First-principles data

Al2GeS in I-42d, (110) surface, 9.9 Å film / PBEsol / calculated E$_g$: 0.4 eV
TiW$_3$ in Immm, orthorhombic, (010) facet, 4.4 Å thick film / LDA / calculated E$_g$: 0.0 eV
AlGa3Bi4S8 in P-1 / r²SCAN / calculated E$_g$: 0.0 eV
GdNiO3 in Pnma / HISS / calculated E$_g$: 0.0 eV
NbZnGa in P4/nmm, tetragonal, (100) facet, 5.5 Å thick film / HSE06 / calculated E$_g$: 0.0 eV
ordered In$_{0.2}$Ga$_{0.8}$P$_{0.8}$Sb$_{0.2}$ in Imm2, orthorhombic, (100) facet, 7.9 Å thick film / WC / calculated E$_g$: 1.2 eV
CsNaHgF$_6$ in P312, trigonal / HSE06 (remark: doubtful: the cells may differ in a second way, such as a distortion that only some of them made, so their differences needn't come from the stated change) / calculated E$_g$: 0.0 eV
AgTeSe$_4$ in P2/c, monoclinic / HISS / calculated E$_g$: 0.0 eV
calcite-type ScBO3 in R-3c / HSE06 / calculated E$_g$: 6.3 eV
Sc$_6$Ge$_2$N in Fm-3m, cubic / SCAN / calculated E$_g$: 0.0 eV
Sc$_4$Ir$_3$ in R-3m, rhombohedral, (0001) facet, 14.6 Å thick film / HSE12s / calculated E$_g$: 0.0 eV
MgNi$_2$Sb in Fm-3m, cubic, (110) facet, 8.6 Å thick film / HSE06 / calculated E$_g$: 0.0 eV
VGe$_2$ (vanadium digermanide) in I4/mmm, tetragonal, (100) facet, 9.7 Å thick film / HSEsol / calculated E$_g$: 0.0 eV
TiPd, film with its surfaces parallel to the (100) planes, thickness of about 11 Å, with substitution of the outermost Pd by Pt / optB88-vdW / calculated E$_g$: 0.0 eV
CsRbHgTe in P4$_2$22, tetragonal / HSE06 / calculated E$_g$: 2.5 eV
MgSc$_2$Ni in P4/mmm, tetragonal, (110) facet, 6.8 Å thick film / HSE06 / calculated E$_g$: 0.0 eV